First-principles data

Q: What does transition-state theory on rev-vdW-DF2//r²SCAN+rVV10 give for the reaction Hf(OiPr)4 → C12H27HfO4* + H* (by C-H scission; Hf(OiPr)4 = tetraisopropoxohafnium) on bare cobalt(0001) (1.47 nm² cell, gas at 10 Pa) (remark: this method missed its lab check on sticking probabilities; assumes that the H is carried off; with estimated vibrations)?
A: The log10 of the net rate per site in s⁻¹, ignoring competing reactions (150 °C) is 4.0, the log10 of the net rate per site in s⁻¹, ignoring competing reactions (250 °C) is 4.1, the log10 of the net rate per site in s⁻¹, ignoring competing reactions (350 °C) is 4.0 and the log10 of the net rate per site in s⁻¹, ignoring competing reactions (450 °C) is 3.6.

Task: estimate the transition-state theory on rev-vdW-DF2//r²SCAN+rVV10 result for the reaction Mo(cht)(CO)2* + H2 → Mo(cht)(CO)2(H2) (which leaves the surface) on β-Si3N4(0001) with 6.0 OH and 6.0 NH per nm², carrying the product of Mo(cht)(CO)3 → Mo(cht)(CO)2* + CO (1.50 nm² cell, gas at 10 Pa) (remark: not checked against measurements; the precursor's own reaction is doubtful; the slab has a lower form).
Answer: log10 of the net rate per site in s⁻¹, ignoring competing reactions (150 °C) -4.0, log10 of the net rate per site in s⁻¹, ignoring competing reactions (250 °C) -2.6, log10 of the net rate per site in s⁻¹, ignoring competing reactions (350 °C) -1.5 and log10 of the net rate per site in s⁻¹, ignoring competing reactions (450 °C) -0.8

Task: estimate the transition-state theory on r²SCAN+rVV10 result for the reaction N-H* + RuCp2 → N-Ru(C5H5)* + CpH (RuCp2 = bis(cyclopentadienyl)ruthenium) on α-cristobalite SiO2(101) with 4.9 NH2 per nm² (1.63 nm² cell, gas at 10 Pa) (remark: this method missed its lab check on sticking probabilities; a higher saddle may lie on the way; the slab has a lower form; the surface is metastable, as it has a lower form).
Answer: log10 of the net rate per site in s⁻¹, ignoring competing reactions (150 °C) -21.9, log10 of the net rate per site in s⁻¹, ignoring competing reactions (250 °C) -16.9, log10 of the net rate per site in s⁻¹, ignoring competing reactions (350 °C) -13.9 and log10 of the net rate per site in s⁻¹, ignoring competing reactions (450 °C) -11.9

Q: What does transition-state theory on rev-vdW-DF2//r²SCAN+rVV10 give for the reaction MoCl5 → MoCl4* + Cl* at a full inhibitor layer of (dimethylamino)trimethylsilane (bound by SiMe3(NMe2) → SiC5H14N* + ½ H2; 1.9 per nm²) on bare copper(110) (1.08 nm² cell, gas at 10 Pa) (remark: not checked against measurements; an unconfirmed saddle; the inhibitors move aside, over an unknown barrier; the product can fall back, so it assumes a further step that takes 1 s; with estimated vibrations)?
A: The log10 of the net rate per site in s⁻¹, ignoring competing reactions (250 °C) is 2.7, the log10 of the net rate per site in s⁻¹, ignoring competing reactions (400 °C) is 2.3 and the log10 of the net rate per site in s⁻¹, ignoring competing reactions (550 °C) is 2.0.

Q: What does transition-state theory on optB88-vdW//r²SCAN+rVV10 give for the reaction [C4H9S]* + ZnEt2 → Et* + [C4H9S]ZnEt (ZnEt2 = diethylzinc) at a full inhibitor layer of butanethiol (bound by BuSH + OH* → C4H9S* + H2O; 3.3 per nm²), less one molecule per cell, on amorphous HfO2 with 6.7 OH per nm² (1.19 nm² cell, gas at 10 Pa) (remark: not checked against measurements; one patch of a glass that a learned potential made; the product can fall back, so it assumes a further step that takes 1 s; with estimated vibrations)?
A: The log10 of the net rate per site in s⁻¹, ignoring competing reactions (150 °C) is -15.8, the log10 of the net rate per site in s⁻¹, ignoring competing reactions (250 °C) is -13.5 and the log10 of the net rate per site in s⁻¹, ignoring competing reactions (350 °C) is -10.6.

Q: What does transition-state theory on r²SCAN+rVV10 give for the reaction Si(OH)(OtBu)3 → Si(OtBu)3* + OH* (Si(OH)(OtBu)3 = tris(tert-butoxy)(hydroxy)silane) at a full inhibitor layer of (dimethylamino)trimethylsilane (bound by SiMe3(NMe2) → SiC5H14N* + ½ H2; 2.0 per nm²) on bare molybdenum(110) (1.54 nm² cell, gas at 10 Pa) (remark: not checked against measurements; a product has no bond to the surface, and might desorb; from a constrained structure, not a true saddle; other bonds change too; the inhibitors move aside, over an unknown barrier; with estimated vibrations)?
A: The log10 of the net rate per site in s⁻¹, ignoring competing reactions (150 °C) is -16.1, the log10 of the net rate per site in s⁻¹, ignoring competing reactions (250 °C) is -13.7 and the log10 of the net rate per site in s⁻¹, ignoring competing reactions (350 °C) is -12.1.

Q: What does transition-state theory on optB88-vdW//r²SCAN+rVV10 give for the reaction [C4H9S]* + SiH2(NEt2)2 → NEt2* + [C4H9S]SiH2(NEt2) (SiH2(NEt2)2 = bis(diethylamino)silane) at a full inhibitor layer of butanethiol (bound by BuSH → C4H9S* + ½ H2; 5.7 per nm²), less one molecule per cell, on bare ruthenium(0001) (1.57 nm² cell, gas at 10 Pa) (remark: not checked against measurements; from a constrained structure, not a true saddle; the final products' energy is unknown; with estimated vibrations)?
A: The log10 of the net rate per site in s⁻¹, ignoring competing reactions (150 °C) is -38.8, the log10 of the net rate per site in s⁻¹, ignoring competing reactions (250 °C) is -32.1 and the log10 of the net rate per site in s⁻¹, ignoring competing reactions (350 °C) is -27.5.

Q: What does transition-state theory on optB88-vdW//r²SCAN+rVV10 give for the reaction [C6H5N]H* + Hf(OiPr)4 → [C6H5N]Hf(OiPr)3* + iPrOH (Hf(OiPr)4 = tetraisopropoxohafnium) at a full inhibitor layer of aniline (bound by aniline → C6H6N* + ½ H2; 2.7 per nm²) on bare tungsten(110) (1.48 nm² cell, gas at 10 Pa) (remark: not checked against measurements; an unconfirmed saddle; the separated products may be too high; with estimated vibrations)?
A: The log10 of the net rate per site in s⁻¹, ignoring competing reactions (150 °C) is -1.7, the log10 of the net rate per site in s⁻¹, ignoring competing reactions (250 °C) is -0.2 and the log10 of the net rate per site in s⁻¹, ignoring competing reactions (350 °C) is -0.8.

Task: estimate the transition-state theory on optB88-vdW//r²SCAN+rVV10 result for the reaction [C4H10O3P]* + Ru(tmm)(CO)3 → [C4H10O3P]Ru(tmm)(CO)2* + CO (Ru(tmm)(CO)3 = tricarbonyl(trimethylenemethane)ruthenium) at a full inhibitor layer of butylphosphonic acid (bound by BuPO3H2 + OH* → PC4H10O3* + H2O; 4.7 per nm²) on OH-terminated amorphous Ta2O5 (4.7 OH nm⁻²) (1.27 nm² cell, gas at 10 Pa) (remark: not checked against measurements; a higher saddle may lie on the way; from a constrained structure, not a true saddle; one patch of a glass that a learned potential made; the separated products may be too high; the slab has a lower form; with estimated vibrations).
Answer: log10 of the net rate per site in s⁻¹, ignoring competing reactions (150 °C) -26.0, log10 of the net rate per site in s⁻¹, ignoring competing reactions (250 °C) -21.2 and log10 of the net rate per site in s⁻¹, ignoring competing reactions (350 °C) -17.9

Q: What does transition-state theory on r²SCAN+rVV10 give for the reaction Mo(CO)6 → Mo(CO)5* + CO* at a full inhibitor layer of hexafluoroacetylacetone (enol) (bound by Hhfac → C5HO2F6* + ½ H2; 2.8 per nm²), less one molecule per cell, on TiN(100) (clean surface) (1.78 nm² cell, gas at 10 Pa) (remark: not checked against measurements; its electronic state is in doubt; the product can fall back, so it assumes a further step that takes 1 s; with estimated vibrations)?
A: The log10 of the net rate per site in s⁻¹, ignoring competing reactions (150 °C) is -15.8, the log10 of the net rate per site in s⁻¹, ignoring competing reactions (250 °C) is -15.8 and the log10 of the net rate per site in s⁻¹, ignoring competing reactions (350 °C) is -15.8.

Task: estimate the transition-state theory on r²SCAN+rVV10 result for the reaction Co(C5H5)* + H2 → CoH(C5H5)* + H* (with that H on an atom that held the fragment) on Cu2O(100) with 5.6 bridging OH per nm² (a model of copper's native oxide), carrying the product of O-H* + CoCp2 → O-Co(C5H5)* + CpH (1.43 nm² cell, gas at 10 Pa) (remark: not checked against measurements; a bond of the adsorbed molecule is much longer than in the gas; a spin crossing wasn't calculated; the precursor's own reaction is doubtful; the product can fall back, so it assumes a further step that takes 1 s).
Answer: log10 of the net rate per site in s⁻¹, ignoring competing reactions (150 °C) -7.1, log10 of the net rate per site in s⁻¹, ignoring competing reactions (250 °C) -5.8, log10 of the net rate per site in s⁻¹, ignoring competing reactions (350 °C) -6.4 and log10 of the net rate per site in s⁻¹, ignoring competing reactions (450 °C) -7.0

Task: estimate the transition-state theory on optB88-vdW//r²SCAN+rVV10 result for the reaction Si-H* + Hf(NEtMe)4 → Si-NEtMe* + HfH(NEtMe)3 (Hf(NEtMe)4 = tetrakis(ethylmethylamido)hafnium) on Si0.5Ge0.5(100)-(2×1) slab with one H adsorbed on each atom of the surface dimers (1.22 nm² cell, gas at 10 Pa) (remark: r2SCAN+rVV10 missed its lab check on sticking probabilities; a lower path may exist; crowded by its periodic images; one random arrangement of the alloy; with estimated vibrations).
Answer: log10 of the net rate per site in s⁻¹, ignoring competing reactions (150 °C) -1.7, log10 of the net rate per site in s⁻¹, ignoring competing reactions (250 °C) -1.6, log10 of the net rate per site in s⁻¹, ignoring competing reactions (350 °C) -1.7 and log10 of the net rate per site in s⁻¹, ignoring competing reactions (450 °C) -1.8